| formula | space group | system | method | remark | result |
|---|---|---|---|---|---|
| initially uncovered monoclinic-phase HfO2 (-111) facet following adsorption of 5.3 HCl per square nanometre | - | in-plane supercell area: 1.31 nm2 | HSE06//r2SCAN+rVV10 | a rebuilt layer, which a real surface needn't reach | valence band maximum of the slab's upper half relative to vacuum -8.20 eV; local LUMO energy in the slab's upper half (vacuum level as zero) -2.76 eV |
| the reaction CH2C(CH2)CH2O* + O* → CH2C(CH2)CHO* + OH* on Ru(0001) | - | - | rev-vdW-DF2 | - | length of the breaking C-H bond in the transition state 1.49 Å; hydrogen-oxygen distance in the activated complex (bond being formed) 1.30 Å; magnitude of the TS imaginary frequency with the slab atoms held fixed 1419 1/cm; Bader charge on the adsorbate in the transition state (net) -1.40 e; ZPE(TS) − ZPE(reactant state) -0.10 eV |
| Au | Fm-3m | Re on Au's site | DFT-PBEsol | it may have changed its form; this method missed its lab check | change in defect formation energy at -2% biaxial strain in the (111) plane -75 meV |
| (H2)_i in a-InZnO (In:Zn = 1:5) | - | averaged over sites bordering voids, Fermi level at the bottom of the conduction band, H2 gas as reference | DFT-r2SCAN | a learned potential made the glass; not checked against measurements | formation energy of molecular H2 (q = 0) 0.42 eV |
| hydroxylated monoclinic ZrO2 (-111) surface with a bridging OH density of 4.5 nm⁻² | - | tetrakis(dimethylamido)hafnium adsorbed on a full inhibitor layer of ethanol (bound by EtOH + OH* → C2H5O* + H2O; 4.5 per nm²), 1.33 nm² periodic slab model | transition-state theory on HSE06-D3(BJ)//r2SCAN+rVV10 | not checked against measurements; with estimated vibrations | log10 of the rate constant for non-dissociative desorption in s⁻¹ at 150 °C 11.8 |
| the aqueous conversion of [In(C2H7NO)(OH)(H2O)3]²⁺ (distorted octahedral, singlet, ligand bound by 1 alcohol OH and 1 amine N, protonated at coordinated alcohol O) to [In(C2H8NO)(OH)2(H2O)3]²⁺ (octahedral, singlet, ligand bound by 1 alcohol OH, protonated at amine N and coordinated alcohol O) | - | balanced by liquid water; ligand, in any protonation state: ethanolamine | r2SCAN-D4/SMD//B3LYP-D4 with no outer waters | not checked against measurements | ΔG⦵ at 25 °C 3.1 kJ mol⁻¹ |
| gaseous Si(CH2Ph)Cl3⁻ | - | doublet, anion of: (benzyl)trichlorosilane | ωB97X-D3(BJ) | - | zero-point vibrational energy 3.374 eV |
| gas-phase reaction Pd(mmp)2 → Pd(mmp) + mmp | - | mmp: 1-methoxy-2-methyl-2-propoxo | r2SCAN-D4//PBE0-D3(BJ) | not checked against measurements | DH_298 (bond dissociation enthalpy) 322.1 kJ mol⁻¹ |